Simulation summary

crystal & case & functional & remark & per-atom energy with the bulk metal as zero [eV] & energy released per atom on forming the adsorbed cluster from free gas-phase atoms (positive if exothermic) [eV] & splitting energy into 3-atom + 2-atom adsorbed clusters [eV] \\
\hline
Pd_5 cluster on the bare buckled-dimer Si(100) surface in its p(2×2) cell & best structure from the search, no reaction with the substrate & rev-vdW-DF2 & the same calculation in r2SCAN+rVV10 missed its lab check; rests on an intact structure that is metastable against reacting with the surface; the flat form isn't level & -0.10 & 4.13 & 0.71 \\